First-principles data

crystal	symmetry	system	theory	calculated band gap [eV]
orthorhombic Cr4CoNiB4	Pmmm	+2% biaxial strain in the (100) plane	HSE06	0.0